DFT results

compound, space group, case, method, valence band maximum below the vacuum level [eV]
Sn₄MnTe₅(100) slab, I4, "SnTe termination above MnTe, from the bulk band edges", HSE06, 4.3
lisiguangite (PtCuBiS₃), -, "(010) facet, PtCuBiS3 termination above PtCuBiS3, from the bulk band edges", r2SCAN, 5.2
Al4CON2, I-42m, "(102) surface, ending in Al4CON2 over Al4CON2, from the bulk band edges", r2SCAN, 5.6
Be₄Te₃Se(001) slab, P4̄m2, "half a layer of Be termination above Te, Be and Se, from the bulk band edges", r2SCAN, 5.2